Computed values

Calculations on AgZnSi3P5 (P1, triclinic) with r2SCAN yield an electronic permittivity by r2SCAN of 11.38.

With r2SCAN, we obtain for YZrS2 (P4/mmm, tetragonal) a volume of 19.4 Å³/atom.

Calculations on KMgNiF7 (C2/m, monoclinic) with r2SCAN yield a mass that the first step gives off as F2 of 3.7 %.

With PBE, we obtain for V2Si2B2O8(BO3) (R32) a formation energy of -2.37 eV/atom.